First-principles data

InGaSe3 (space group P61) / an optimally tuned hybrid (PBE-based) / optimally tuned αSR: 29.9 % / WF spread Ω for the orbital used to tune the hybrid: 2.79 Å²
Sr3CaHf4O12 (space group Pm) / an optimally tuned hybrid (PBE-based) / optimally tuned αSR: 27.2 % / WF spread Ω for the orbital used to tune the hybrid: 1.25 Å²
Mg2SeS (space group R-3m) / an optimally tuned hybrid (PBE-based) / optimally tuned αSR: 37.1 % / WF spread Ω for the orbital used to tune the hybrid: 2.26 Å²
Sr2Bi2O2Te3 (space group C2/m) / an optimally tuned hybrid (PBE-based) / optimally tuned αSR: 26.9 % / WF spread Ω for the orbital used to tune the hybrid: 3.56 Å²
RbBiO2 (space group C2/c) / an optimally tuned hybrid (PBE-based) / optimally tuned αSR: 20.6 % / WF spread Ω for the orbital used to tune the hybrid: 1.28 Å²
parakeldyshite (Na2ZrSi2O7) (space group P-1) / an optimally tuned hybrid (PBE-based) / optimally tuned αSR: 33.1 % / WF spread Ω for the orbital used to tune the hybrid: 0.97 Å²
Ga7AlP8 (space group F-43m) / an optimally tuned hybrid (PBE-based) / optimally tuned αSR: 25.6 % / WF spread Ω for the orbital used to tune the hybrid: 3.27 Å²
MgGa2SiN4 (space group I-42m) / an optimally tuned hybrid (PBE-based) / optimally tuned αSR: 24.6 % / WF spread Ω for the orbital used to tune the hybrid: 1.37 Å²
BeCdSi2P4 (space group I-4) / an optimally tuned hybrid (PBE-based) / optimally tuned αSR: 22.8 % / WF spread Ω for the orbital used to tune the hybrid: 3.08 Å²
wolframite InTaO4 (space group P2/c) / an optimally tuned hybrid (PBE-based) / optimally tuned αSR: 23.7 % / WF spread Ω for the orbital used to tune the hybrid: 1.10 Å²
Bi2Mg4O9 (space group P-3c1) / an optimally tuned hybrid (PBE-based) / optimally tuned αSR: 25.1 % / WF spread Ω for the orbital used to tune the hybrid: 0.95 Å²
Nb2As4O15 (space group P21) / an optimally tuned hybrid (PBE-based) / optimally tuned αSR: 30.4 % / WF spread Ω for the orbital used to tune the hybrid: 1.42 Å²
Ag2CuAsS4 (space group I-4) / an optimally tuned hybrid (PBE-based) / optimally tuned αSR: 24.3 % / WF spread Ω for the orbital used to tune the hybrid: 2.12 Å²
Sr2CdAs2 (space group Cmc21) / an optimally tuned hybrid (PBE-based) / optimally tuned αSR: 27.1 % / WF spread Ω for the orbital used to tune the hybrid: 3.54 Å²
3R-MoS2 (space group R3m) / an optimally tuned hybrid (PBE-based) / optimally tuned αSR: 3.2 % / WF spread Ω for the orbital used to tune the hybrid: 4.28 Å²
Rb3AuSn4 (space group Pmmn) / an optimally tuned hybrid (PBE-based) / optimally tuned αSR: 27.1 % / WF spread Ω for the orbital used to tune the hybrid: 6.93 Å²
BaWN3 (space group P21/c) / an optimally tuned hybrid (PBE-based) / optimally tuned αSR: 13.7 % / WF spread Ω for the orbital used to tune the hybrid: 2.47 Å²
Ag2ZnSiS4 (space group Pc) / an optimally tuned hybrid (PBE-based) / optimally tuned αSR: 30.5 % / WF spread Ω for the orbital used to tune the hybrid: 2.03 Å²
AgBO2 (space group Cc) / an optimally tuned hybrid (PBE-based) / optimally tuned αSR: 40.9 % / WF spread Ω for the orbital used to tune the hybrid: 0.74 Å²
Mg6HfO8 (space group Fm-3m) / an optimally tuned hybrid (PBE-based) / optimally tuned αSR: 31.0 % / WF spread Ω for the orbital used to tune the hybrid: 1.02 Å²
scheelite-type SrMoO4 (space group I41/a) / an optimally tuned hybrid (PBE-based) / optimally tuned αSR: 22.9 % / WF spread Ω for the orbital used to tune the hybrid: 1.11 Å²
Bi3O2Se3 (space group I4/mmm) / an optimally tuned hybrid (PBE-based) / optimally tuned αSR: 28.5 % / WF spread Ω for the orbital used to tune the hybrid: 3.41 Å²
MgIn2GeO6 (space group R3) / an optimally tuned hybrid (PBE-based) / optimally tuned αSR: 25.1 % / WF spread Ω for the orbital used to tune the hybrid: 1.22 Å²
La3Lu2Ga3O12 (space group Ia-3d) / an optimally tuned hybrid (PBE-based) / optimally tuned αSR: 27.0 % / WF spread Ω for the orbital used to tune the hybrid: 1.36 Å²